Formula & Method & Remark & Energy change of the surface reaction, each species adsorbed on its own [eV] \\
\hline
the reaction Ru(C2H5)(CO)2* → Ru(CO)2* + C2H5* on Ru(10-15) & optB88-vdW//rev-vdW-DF2 & this method puts whole depositions too far uphill & -0.07 \\
the reaction CH3CCHC(CH2)O* → CH2CCHC(CH2)O* + H* on Mo(110) & r²SCAN+rVV10//rev-vdW-DF2 & not checked against measurements & -0.21 \\